Simulation summary

[r2SCAN meta-GGA] monoclinic InAgAs2O7 (space group C2/c): electron DOS effective mass = 0.35 m₀, conduction band effective density of states Nc at 300 K = 5.1e+18 cm^-3, gap to the next-higher conduction band = 1.06 eV, mh* = 9.9 m₀, DOS effective mass m*_DOS (holes) = 9.3 m₀, Nv at 300 K = 7.1e+20 cm^-3
[r2SCAN meta-GGA] rhombohedral Fe2Ir3 intermetallic (space group R-3m): D(EF) = 0.88 per eV per atom